Calculations on a neutral vacancy on the Cu sublattice (site 3 of 3) in CoNi<sub>3</sub>Cu<sub>4</sub> [Cmm2, No. 35] (pure-element reservoirs, 32-atom supercell) with r2SCAN+rVV10 yield a ΔE<sub>f</sub> of 1.54 eV. Calculations on a neutral Al interstitial in GaAl7As4Sb4 [R3] (32-atom cell, from the pure elements) with WC (remark: doubtful: it includes the strain energy of another functional's geometry) yield a ΔE<sub>f</sub> of 1.76 eV. Calculations on neutral O in an interstitial position in NaSeAsS [Cc, No. 9] (pure-element reservoirs, 32-atom supercell) with HSE06 hybrid DFT yield a ΔE<sub>f</sub> of -0.58 eV. With DFT (PBEsol), we obtain for neutral Cu in an interstitial position in K<sub>2</sub>ZnTe<sub>2</sub> [C2/c, No. 15] (pure-element reservoirs, 30-atom supercell) a ΔE<sub>f</sub> of 2.02 eV. Calculations on a neutral Pt vacancy (4-fold site) in CaPt2AlSi [P4/nmm] (30-atom cell, from the pure elements) with SOGGA (remark: doubtful: it includes the strain energy of another functional's geometry) yield a ΔE<sub>f</sub> of 2.10 eV. Calculations on a neutral vacancy on the Ca sublattice (9-fold site) in Ca<sub>5</sub>Bi<sub>3</sub>O<sub>12</sub> [P-62m, No. 189] (pure-element reservoirs, 40-atom supercell) with HSE06 hybrid DFT (remark: doubtful: it includes the strain energy of another functional's geometry) yield a ΔE<sub>f</sub> of 5.38 eV. With DFT (PBEsol), we obtain for a neutral vacancy on the Sb sublattice (site 2 of 6) in ordered In<sub>0.875</sub>Ga<sub>0.125</sub>Sb [Pmm2, No. 25] (pure-element reservoirs, 32-atom supercell) (remark: doubtful) a ΔE<sub>f</sub> of 2.08 eV. With r2SCAN+rVV10, we obtain for a neutral Te-on-Cd antisite (site 2 of 3) in Cd5ZnSe5Te [P3] (36-atom cell, from the pure elements) a ΔE<sub>f</sub> of 3.05 eV. Calculations on neutral Sn on the Te site (site 1 of 3) in ordered Sn<sub>0.8</sub>Ge<sub>0.2</sub>Te [C2/m, No. 12] (pure-element reservoirs, 30-atom supercell) with rev-vdW-DF2 (remark: doubtful: it includes the strain energy of another functional's geometry) yield a ΔE<sub>f</sub> of 1.18 eV. Calculations on a neutral vacancy on the Y sublattice (next to 12 Pt and 4 Y) in CaY<sub>3</sub>Pt<sub>8</sub> [P3m1, No. 156] (pure-element reservoirs, 36-atom supercell) with PET-OMAD-S (machine-learned potential) yield a ΔE<sub>f</sub> of 2.72 eV. Calculations on a neutral B-on-Ni antisite in Cr2NiB2 [P4/mbm] (40-atom cell, from the pure elements) with MACE-MPA-0 (machine-learned potential) yield a ΔE<sub>f</sub> of 0.78 eV. With DFT-LDA, we obtain for neutral Hf on the Al site (site 1 of 2) in Hf<sub>2</sub>Zr<sub>2</sub>Al<sub>3</sub> [Cmmm, No. 65] (pure-element reservoirs, 28-atom supercell) (remark: doubtful: it includes the strain energy of another functional's geometry) a ΔE<sub>f</sub> of 1.80 eV. With r2SCAN meta-GGA, we obtain for a neutral vacancy on the C sublattice (site 3 of 3) in ordered Hf<sub>0.2</sub>Zr<sub>0.8</sub>C [C2/m, No. 12] (pure-element reservoirs, 30-atom supercell) a ΔE<sub>f</sub> of 1.17 eV. With WC, we obtain for a neutral C-on-Mo antisite (site 1 of 2) in TiMoSiC3 [P3m1] (48-atom cell, from the pure elements) (remark: doubtful: it includes the strain energy of another functional's geometry) a ΔE<sub>f</sub> of 1.54 eV. Calculations on a neutral vacancy on the N sublattice (next to 4 Mo and 1 Ta) in Ta<sub>2</sub>MoN<sub>3</sub> [Pmc2<sub>1</sub>, No. 26] (pure-element reservoirs, 24-atom supercell) with HSE06 hybrid DFT (remark: doubtful: it includes the strain energy of another functional's geometry) yield a ΔE<sub>f</sub> of 0.13 eV. Calculations on a neutral Mg vacancy in MgPtTe [F-43m] (24-atom cell, from the pure elements) with PET-OMAD-S (machine-learned potential) yield a ΔE<sub>f</sub> of 1.65 eV. With PET-OMAD-S (machine-learned potential), we obtain for a neutral vacancy on the Sn sublattice (site 1 of 3) in PbSn<sub>3</sub>S<sub>4</sub> [Pm, No. 6] (pure-element reservoirs, 32-atom supercell) (remark: doubtful: it includes the strain energy of another functional's geometry) a ΔE<sub>f</sub> of 1.74 eV. Calculations on a neutral Mg vacancy (next to 3 Ag, 1 Ga and 10 Mg) in Mg6Ag2Ga [P-3m1] (36-atom cell, from the pure elements) with DFT-LDA (remark: doubtful: it includes the strain energy of another functional's geometry) yield a ΔE<sub>f</sub> of 0.19 eV. With HSE06+D3(BJ), we obtain for neutral Hf on the Se site (site 3 of 5) in Hf<sub>4</sub>TaSe<sub>10</sub> [P-3m1, No. 164] (pure-element reservoirs, 45-atom supercell) (remark: doubtful: it includes the strain energy of another functional's geometry) a ΔE<sub>f</sub> of 4.57 eV. Calculations on neutral Sn on the Si site (site 3 of 5) in ordered Sn<sub>0.25</sub>Si<sub>0.75</sub> [P-4m2, No. 115] (24-site supercell, μ_Sn at the Sn-rich limit) with DFT-LDA (remark: doubtful: it includes the strain energy of another functional's geometry) yield a ΔE<sub>f</sub> of 0.20 eV. Calculations on a neutral F vacancy (3-fold site) in CsRbHgF6 [P3m1] (27-atom cell, from the pure elements) with r2SCAN+D4 (remark: doubtful: the cells may differ in a second way, such as a distortion that only some of them made, so their differences needn't come from the stated change) yield a ΔE<sub>f</sub> of 0.44 eV. With r2SCAN meta-GGA, we obtain for a neutral vacancy on the K sublattice in KTiF<sub>2</sub>Cl<sub>2</sub> [P4/mmm, No. 123] (pure-element reservoirs, 24-atom supercell) (remark: doubtful: the cells may be in different spin or electronic states, so their differences needn't come from the stated change) a ΔE<sub>f</sub> of 2.79 eV. With DFT-LDA, we obtain for a neutral vacancy on the U sublattice in UAsSb [P4/nmm, No. 129] (pure-element reservoirs, 24-atom supercell) (remark: doubtful: it includes the strain energy of another functional's geometry) a ΔE<sub>f</sub> of 3.04 eV. Calculations on a neutral vacancy on the Ti sublattice (site 3 of 3) in Ti<sub>5</sub>Te [Cmmm, No. 65] (36-site supercell, μ_Ti at the Ti-rich limit) with r2SCAN meta-GGA yield a ΔE<sub>f</sub> of 1.88 eV. With r2SCAN+rVV10, we obtain for neutral B on the Ni site in Hf<sub>3</sub>Rh<sub>3</sub>Ni<sub>2</sub>B [P-62m, No. 189] (pure-element reservoirs, 27-atom supercell) a ΔE<sub>f</sub> of 0.65 eV. With N12, we obtain for neutral Mg on the In site (site 2 of 2) in MgIn<sub>2</sub>VO<sub>6</sub> [R3, No. 146] (pure-element reservoirs, 40-atom supercell) (remark: doubtful: it includes the strain energy of another functional's geometry) a ΔE<sub>f</sub> of -2.45 eV. With DFT-LDA, we obtain for a neutral vacancy on the Cd sublattice (site 1 of 4) in Cd<sub>7</sub>S<sub>5</sub>Se<sub>2</sub> [I-4m2, No. 119] (pure-element reservoirs, 28-atom supercell) (remark: doubtful: it includes the strain energy of another functional's geometry) a ΔE<sub>f</sub> of 3.93 eV. With r2SCAN meta-GGA, we obtain for a neutral vacancy on the P sublattice in EuFe<sub>2</sub>P<sub>2</sub> [I4/mmm, No. 139] (pure-element reservoirs, 25-atom supercell) (remark: doubtful: it includes the strain energy of another functional's geometry) a ΔE<sub>f</sub> of 3.70 eV. Calculations on a neutral vacancy on the La sublattice in La<sub>3</sub>Pt<sub>2</sub>In<sub>3</sub> [P-62m, No. 189] (pure-element reservoirs, 24-atom supercell) with rMS-RPBEl (remark: doubtful: it includes the strain energy of another functional's geometry) yield a ΔE<sub>f</sub> of 3.32 eV. With HSE06 hybrid DFT, we obtain for a neutral vacancy on the Rh sublattice (site 2 of 3) in V<sub>3</sub>Rh<sub>5</sub> [Amm2, No. 38] (32-site supercell, μ_Rh at the Rh-rich limit) (remark: doubtful: it includes the strain energy of another functional's geometry) a ΔE<sub>f</sub> of 0.02 eV. Calculations on a neutral V vacancy (site 2 of 7) in V13Pd3 [Amm2] (32-atom cell, V-rich) with optB88-vdW (remark: doubtful: it includes the strain energy of another functional's geometry) yield a ΔE<sub>f</sub> of 1.93 eV. Calculations on neutral interstitial O in BeO [Pm-3n, No. 223] (48-site supercell, μ_O at the O-rich limit) with DFT (PBEsol) yield a ΔE<sub>f</sub> of 1.66 eV.